{"compound": "MnNi5Ge", "space_group": "P4/mmm", "method": "r²SCAN + spin-orbit coupling", "MAE/V [MJ/m³]": -0.27, "E_MCA [meV per magnetic atom]": -0.070}
{"compound": "PtCr2N", "space_group": "Pmmn", "method": "r²SCAN + spin-orbit coupling", "MAE/V [MJ/m³]": 4.95, "E_MCA [meV per magnetic atom]": 0.72}
{"compound": "MnCoRh2", "space_group": "P4/mmm", "method": "r²SCAN + spin-orbit coupling", "MAE/V [MJ/m³]": 1.29, "E_MCA [meV per magnetic atom]": 0.22, "μ₀H_K [T]": 1.9, "magnetic hardness parameter": 0.73, "theoretical maximum energy product [kJ/m³]": 608}
{"compound": "MgNiRh14", "space_group": "P4/mmm", "method": "r²SCAN + spin-orbit coupling", "MAE/V [MJ/m³]": 0.27, "E_MCA [meV per magnetic atom]": 0.37}
{"compound": "C10H8MnO6", "space_group": "C2/c", "method": "r²SCAN + spin-orbit coupling", "MAE/V [MJ/m³]": 0.0063, "E_MCA [meV per magnetic atom]": 0.010}
{"compound": "FeN", "space_group": "Pmmn", "method": "r²SCAN + spin-orbit coupling", "MAE/V [MJ/m³]": 0.28, "E_MCA [meV per magnetic atom]": 0.041}
{"compound": "Zr6FeGa2", "space_group": "P-62m", "method": "r²SCAN + spin-orbit coupling", "MAE/V [MJ/m³]": 0.057, "E_MCA [meV per magnetic atom]": 0.063}
{"compound": "CrVWO6", "space_group": "P-31c", "method": "r²SCAN + spin-orbit coupling", "MAE/V [MJ/m³]": -0.35, "E_MCA [meV per magnetic atom]": -0.10}
{"compound": "SnCo2Fe4Si", "space_group": "P-4m2", "method": "r²SCAN + spin-orbit coupling", "MAE/V [MJ/m³]": 0.34, "E_MCA [meV per magnetic atom]": 0.034, "μ₀H_K [T]": 0.59, "magnetic hardness parameter": 0.45, "theoretical maximum energy product [kJ/m³]": 401}
{"compound": "Ga3Ni2Fe", "space_group": "P4/mmm", "method": "r²SCAN + spin-orbit coupling", "MAE/V [MJ/m³]": 0.030, "E_MCA [meV per magnetic atom]": 0.014}
{"compound": "PdCo2Ge2", "space_group": "P4/mbm", "method": "r²SCAN + spin-orbit coupling", "MAE/V [MJ/m³]": 0.11, "E_MCA [meV per magnetic atom]": 0.021}
{"compound": "Fe4AgAl5", "space_group": "P4/mmm", "method": "r²SCAN + spin-orbit coupling", "MAE/V [MJ/m³]": 0.31, "E_MCA [meV per magnetic atom]": 0.062}
{"compound": "Pd4NiV5", "space_group": "P4/mmm", "method": "r²SCAN + spin-orbit coupling", "MAE/V [MJ/m³]": -0.061, "E_MCA [meV per magnetic atom]": -0.010}
{"compound": "VHf3P4", "space_group": "P3m1", "method": "r²SCAN + spin-orbit coupling", "MAE/V [MJ/m³]": 0.0067, "E_MCA [meV per magnetic atom]": 0.0058}
{"compound": "InNi14Co", "space_group": "Amm2", "method": "r²SCAN + spin-orbit coupling", "MAE/V [MJ/m³]": 0.090, "E_MCA [meV per magnetic atom]": 0.0067, "μ₀H_K [T]": 0.32, "magnetic hardness parameter": 0.47, "theoretical maximum energy product [kJ/m³]": 101}
{"compound": "MnCO3", "space_group": "Pnma", "method": "r²SCAN + spin-orbit coupling", "MAE/V [MJ/m³]": 0.038, "E_MCA [meV per magnetic atom]": 0.013}
{"compound": "CoCa", "space_group": "R-3m", "method": "r²SCAN + spin-orbit coupling", "MAE/V [MJ/m³]": -0.39, "E_MCA [meV per magnetic atom]": -0.12}
{"compound": "Ni2Fe8Ge", "space_group": "C2/m", "method": "r²SCAN + spin-orbit coupling", "MAE/V [MJ/m³]": 0.31, "E_MCA [meV per magnetic atom]": 0.025, "μ₀H_K [T]": 0.37, "magnetic hardness parameter": 0.30, "theoretical maximum energy product [kJ/m³]": 507}
{"compound": "Pt4NiFe", "space_group": "Cmmm", "method": "r²SCAN + spin-orbit coupling", "MAE/V [MJ/m³]": 1.09, "E_MCA [meV per magnetic atom]": 0.29, "μ₀H_K [T]": 3.5, "magnetic hardness parameter": 1.48, "theoretical maximum energy product [kJ/m³]": 125}
{"compound": "RhNi15Fe4", "space_group": "P4/mmm", "method": "r²SCAN + spin-orbit coupling", "MAE/V [MJ/m³]": -1.17, "E_MCA [meV per magnetic atom]": -0.084}
{"compound": "SrFe3Si2", "space_group": "P63/mmc", "method": "r²SCAN + spin-orbit coupling", "MAE/V [MJ/m³]": 0.20, "E_MCA [meV per magnetic atom]": 0.043, "μ₀H_K [T]": 0.73, "magnetic hardness parameter": 0.72, "theoretical maximum energy product [kJ/m³]": 100}
{"compound": "Ga3Co13", "space_group": "Amm2", "method": "r²SCAN + spin-orbit coupling", "MAE/V [MJ/m³]": 0.11, "μ₀H_K [T]": 0.21, "theoretical maximum energy product [kJ/m³]": 194}
{"compound": "RuMnAs2", "space_group": "Pmn21", "method": "r²SCAN + spin-orbit coupling", "MAE/V [MJ/m³]": 0.73, "E_MCA [meV per magnetic atom]": 0.28, "μ₀H_K [T]": 3.1, "magnetic hardness parameter": 1.62, "theoretical maximum energy product [kJ/m³]": 69}
{"compound": "CoMnP", "space_group": "Pnma", "method": "r²SCAN + spin-orbit coupling", "MAE/V [MJ/m³]": 0.17, "E_MCA [meV per magnetic atom]": 0.035, "μ₀H_K [T]": 0.39, "magnetic hardness parameter": 0.42, "theoretical maximum energy product [kJ/m³]": 212}
{"compound": "PtFe8Ti3", "space_group": "P3m1", "method": "r²SCAN + spin-orbit coupling", "MAE/V [MJ/m³]": -1.88, "E_MCA [meV per magnetic atom]": -0.23}
{"compound": "Al3Fe2Ti3", "space_group": "P-62m", "method": "r²SCAN + spin-orbit coupling", "MAE/V [MJ/m³]": -0.47, "E_MCA [meV per magnetic atom]": -0.18}
{"compound": "AlGaCo2", "space_group": "Fm-3m", "method": "r²SCAN + spin-orbit coupling", "MAE/V [MJ/m³]": 0.17, "E_MCA [meV per magnetic atom]": 0.024}
{"compound": "Rh2Ni5V", "space_group": "Pbam", "method": "r²SCAN + spin-orbit coupling", "MAE/V [MJ/m³]": 0.069, "E_MCA [meV per magnetic atom]": 0.0051}
{"compound": "Au2PtNi", "space_group": "P4mm", "method": "r²SCAN + spin-orbit coupling", "MAE/V [MJ/m³]": -0.11, "E_MCA [meV per magnetic atom]": -0.044}
{"compound": "Co6MnHf5", "space_group": "Immm", "method": "r²SCAN + spin-orbit coupling", "MAE/V [MJ/m³]": 0.057, "E_MCA [meV per magnetic atom]": 0.0093}
{"compound": "Al3Pd2Co", "space_group": "P4/mmm", "method": "r²SCAN + spin-orbit coupling", "MAE/V [MJ/m³]": -0.070, "E_MCA [meV per magnetic atom]": -0.035}
{"compound": "La3Co2Ni7", "space_group": "R-3m", "method": "r²SCAN + spin-orbit coupling", "MAE/V [MJ/m³]": 1.11, "E_MCA [meV per magnetic atom]": 0.63}